r2SCAN+rVV10 predicts that the reaction C4H12NSi* + H2 → C4H13NSi + H* at a full inhibitor layer of bis(dimethylamino)dimethylsilane (bound by SiMe2(NMe2)2 + H* → SiC4H12N* + C2H7N; 0.7 per nm²) on methylated amorphous SiO2 (a model of SiOCH), with 2.8 Si-CH3 and 1.4 OH per nm² (1.45 nm² cell) (remark: one patch of a glass that a learned potential made; the slab may have a lower form) has a Bader charge of the reacting O atom at the transition state of -1.55 e and a Bader charge of the reacting Si atom at the transition state of 2.99 e.